First-principles data

When a neutral Cu interstitial in SrMgCu10 [Pmmm] (24-atom cell, from the pure elements) is calculated with r²SCAN+SOC (remark: doubtful: it includes the strain energy of another functional's geometry), the formation energy is 0.2 eV.
When the neutral point defect Ga_P (next to 2 Ga and 2 In) in ordered In0.8Ga0.2P0.4As0.6 [P1, No. 1] (30 atoms per supercell, pure elements as reference) is calculated with DFT (PBEsol) (remark: doubtful), the formation energy is 1.7 eV.
We ran r2SCAN meta-GGA on the neutral point defect Pt_Sc in CuPt3Sc2Si4 [P-4m2, No. 115] (40 atoms per supercell, pure elements as reference) and found that its formation energy is 2.6 eV.
We ran DFT (PBEsol) on a neutral In vacancy in a sheet of InSbSSe2 (35-atom cell, from the pure elements) (remark: doubtful: the cells may differ in a second way, such as a distortion that only some of them made, so their differences needn't come from the stated change) and found that its formation energy is 3.9 eV.
We ran r2SCAN meta-GGA on the neutral point defect Va_C (site 8 of 8) in Ta3Si5C8 [Pm, No. 6] (32 atoms per supercell, pure elements as reference) and found that its formation energy is 1.1 eV.
When the neutral point defect Va_Si (site 7 of 7) in ordered Sn0.5Si3.5C [Cm, No. 8] (30 atoms per supercell, pure elements as reference) is calculated with PET-OMat-S (machine-learned potential), the formation energy is 2.2 eV.
When a neutral O vacancy in Sc5O2 [P-1] (28-atom cell, Sc-rich) is calculated with DFT (PBEsol), the formation energy is 0.0 eV.
We ran SevenNet-l3i5 (machine-learned potential) on the neutral point defect C_i in BiZr [P213, No. 198] (32-atom host supercell, Zr-rich regime) and found that its formation energy is 0.8 eV.
When the neutral point defect Va_B in V5B2C [I4/mcm, No. 140] (32 atoms per supercell, pure elements as reference) is calculated with DFT (PBEsol), the formation energy is 3.3 eV.
When a neutral Yb vacancy in YbPd [Pm-3m] (32-atom cell, Pd-rich) is calculated with SevenNet-0 (machine-learned potential), the formation energy is 0.3 eV.
When the neutral point defect Mg_In (3-fold site) in In4La3Mg2 [C2/m, No. 12] (36 atoms per supercell, pure elements as reference) is calculated with optPBE-vdW (remark: doubtful: it includes the strain energy of another functional's geometry), the formation energy is 0.9 eV.
We ran PET-OMat-S (machine-learned potential) on the neutral point defect Ge_Ti in Ti3Hf3Ge2Si [P31m, No. 157] (27 atoms per supercell, pure elements as reference) and found that its formation energy is 1.0 eV.
When the neutral point defect Va_O in Cd2OS [Cmc21, No. 36] (32 atoms per supercell, pure elements as reference) is calculated with MACE-MPA-0 (machine-learned potential), the formation energy is 3.0 eV.
When a neutral Hf vacancy (site 1 of 3) in Hf5CuZn4 [P4/mmm] (40-atom cell, from the pure elements) is calculated with r2SCAN meta-GGA, the formation energy is 2.0 eV.
When the neutral point defect Ti_V in VTiO3 [R32, No. 155] (40 atoms per supercell, pure elements as reference) is calculated with r2SCAN meta-GGA, the formation energy is -0.9 eV.
When the neutral point defect Va_Au in AuPdPtMg [Pmmm, No. 47] (32 atoms per supercell, pure elements as reference) is calculated with DFT (PBEsol), the formation energy is 1.9 eV.